Computed values

r2SCAN gives MgGa2SnAs4 (space group I-42m, #121) a minimum optical phonon frequency ω_min at the Γ point (imaginary modes negative) of 72.23 cm^-1, a mean κ_lat (T = 300 K) of 16.25 W/m-K, a c-axis κ_lat at 300 K of 16.41 W/m-K and a κ_l,avg (300 K, no isotope scattering) of 16.58 W/m-K. PBEsol gives In2Al2NP3 (space group Pmm2, #25) a minimum optical phonon frequency ω_min at the Γ point (imaginary modes negative) of 66.33 cm^-1.